{"formula": "Si(100)(2×1) with H–Si–Si–H dimers after replacement of H by Cl to a coverage of 5.1 × 10¹⁴ atoms/cm²", "case": "recoil ejection of Cl from the surface, outward normal impulse on an outermost chlorine atom bound to 1 surface silicon atom, recoil energy 5.07 eV, one trajectory in a 1.18 nm² simulation cell at 0 K", "xc": "r2SCAN molecular dynamics", "attractive force drawing Cl back to the surface after 10.16 fs [eV/Å]": 2.68, "attractive force drawing Cl back to the surface after 22.5 fs [eV/Å]": 2.37, "attractive force drawing Cl back to the surface after 37.9 fs [eV/Å]": 1.87, "attractive force drawing Cl back to the surface after 55.5 fs [eV/Å]": 1.11, "attractive force drawing Cl back to the surface after 81.9 fs [eV/Å]": 0.40}
{"formula": "Si0.5Ge0.5(100)-(2×1):Cl surface with one Cl bonded to each dimer atom", "case": "recoil ejection of Cl from the surface, kick 25° from the outward normal at a random open azimuth to the Cl atom, which has 1 Cl-Ge bond to the surface and is outermost, 1.22 nm² cell at 0 K, one trajectory after a recoil of 4.577 eV", "xc": "r2SCAN molecular dynamics", "attractive force drawing Cl back to the surface after 12.35 fs [eV/Å]": 2.37, "attractive force drawing Cl back to the surface after 27.36 fs [eV/Å]": 2.01, "attractive force drawing Cl back to the surface after 45.75 fs [eV/Å]": 1.36, "attractive force drawing Cl back to the surface after 72.04 fs [eV/Å]": 0.46, "attractive force drawing Cl back to the surface after 102.73 fs [eV/Å]": 0.15, "attractive force drawing Cl back to the surface after 142.47 fs [eV/Å]": 0.08}
{"formula": "amorphous HfO2 with 6.7 OH per nm², then modified (OH replaced by Cl: 0.8 per nm²)", "case": "recoil ejection of Cl from the surface, outward normal impulse on an outermost chlorine atom bound to 1 surface hafnium atom, recoil energy 6.414 eV, one trajectory in a 1.19 nm² simulation cell at 0 K", "xc": "r2SCAN molecular dynamics", "remark": "the fragment may still share charge with the slab where its flight was stopped; a learned potential made the glass", "attractive force drawing Cl back to the surface after 8.8 fs [eV/Å]": 1.69, "attractive force drawing Cl back to the surface after 17.8 fs [eV/Å]": 1.71, "attractive force drawing Cl back to the surface after 28.3 fs [eV/Å]": 1.40, "attractive force drawing Cl back to the surface after 38.8 fs [eV/Å]": 1.12, "attractive force drawing Cl back to the surface after 50.8 fs [eV/Å]": 0.90}